First-principles data

Task: estimate the r2SCAN molecular dynamics result for the gallium recoil atom in ordered In$_{0.5}$Ga$_{0.5}$As (ZB with CuAu ordering, 4 As nearest neighbours, 144-atom cell, 0 K, PKA direction ~3° off [100], 51° off the nearest-neighbour bond, straight-line miss distance 1.9 Å at the As atom 4.5 Å ahead, single run at 17.2 eV).
Answer: d$_{min}$(Ga–In) reached in the cell 2.84 angstrom and d$_{min}$(In–In) reached in the cell 3.39 angstrom